Computed values

r2SCAN on HSE06 geometries run on wurtzite gallium mononitride [P6₃mc], Fe_{Ga}-Li_{Ga} pair, charge 0, spin 5/2, about C1 symmetry, nucleus: N with 1 Fe at 1.85 Å, 2 Ga at 1.95 to 1.96 Å and 1 Li at 2.15 Å, 1.85 Å from the atom with the most spin (remark: the ground state is unsure; may be spin-contaminated) finished: quadrupolar coupling constant CQ for nitrogen-14 = 2.28 MHz, integrated spin magnetization in the atom's Voronoi volume = -0.054 electrons
r2SCAN on HSE06 geometries run on wurtzite aluminium nitride [P6₃mc], Hf_{Al}-Zn_{Al} pair, charge -1, spin 1/2, about Cs symmetry, nucleus: N with 4 Al at 1.87 to 1.90 Å, 3.55 Å from the atom with the most spin finished: quadrupolar coupling constant CQ for nitrogen-14 = 0.11 MHz, integrated spin magnetization in the atom's Voronoi volume = 0.048 electrons